| Compound | Space group | System | Method | Volume [Å³ per atom] |
|---|---|---|---|---|
| chromium cobalt chloride CrCoCl₄ | Cmmm, no. 65 | at 2 GPa | PBEsol | 18 |